Li2CaTiO4 (I-42m); LDA+U; m$_e$* 2.05 mₑ
monoclinic In$_4$SeS$_5$ (Cm, monoclinic); optB88-vdW (remark: doubtful); m$_e$* 0.43 mₑ